DFT results

When a (017)-oriented surface of orthorhombic Ta2MnB4 (No. 71) is calculated with DFT (r2SCAN), the surface energy is 3.07 J/m².
We ran r2SCAN+D4 on a (031)-oriented surface of orthorhombic Sb (No. 74) and found that its surface energy is 0.35 J/m².
When the (10-11) surface of Mg3Co2Ru (P-3m1) is calculated with DFT (r2SCAN) (remark: perhaps lowered by a distortion), the surface energy is 1.21 J/m².
When a (11-1)-oriented surface of monoclinic CeCuSe2 (No. 14) is calculated with DFT (r2SCAN), the surface energy is 0.42 J/m².